Computed values

compound; system; method; remark; result
As on Si's site near the interface of SiO2 on Si0.75Ge0.25(001) strained to Si; 1.2 Å deep in the a-SiO₂ layer measured from interface 1, bonded to 4 O; TASK; "one site in one model; includes a wider rearrangement of the stack; the same calculation in HSE06 missed its lab check"; Et − Ev (+1/0), Si₀.₇₅Ge₀.₂₅ 0.09 eV
interstitial H near the interface of HfO2/SiO2 on Si0.75Ge0.25(001) strained to Si; 0.6 Å into the Si0.75Ge0.25 from interface 1, the upper (001) face of Si0.75Ge0.25 against SiO2, bonded to 2 Si at charge +1, bonded to 1 Si at charge -1; TASK; "one site in one model; a metastable level in HSE06; its rebonding leaves an atom further out short of a bond; the same calculation in HSE06 missed its lab check"; Et − Ev (0/-1), Si₀.₇₅Ge₀.₂₅ 0.11 eV